When YNiO3 (space group Pnma) is calculated with r²SCAN+rVV10, the net magnetization is 0.2 μB/atom.
When Tl2Cu2SnSe4 (space group Fmm2) is calculated with r²SCAN+rVV10, the net magnetization is 0.0 μB/atom.
When NaRhGe (space group P4/nmm) (element: Rh) is calculated with PBEsol, harmonic, the DFT-PBEsol per-axis ⟨u²⟩^(1/2) of Rh at T = 298 K is 0.083 Å.
We ran PBEsol+DMFT at 600 K with a fixed double counting on Hf₂FeSi₂ (space group Immm) (double counting: fixed, kelvin: 600) and found that its proportion of states on the magnetic ions at the poorer edge of the DMFT band gap, defined as 0 if the gap is absent or set by a broad band is 0.0 % and its average long-lived magnetic moment of the Fe atoms from DMFT is 0.5 μB.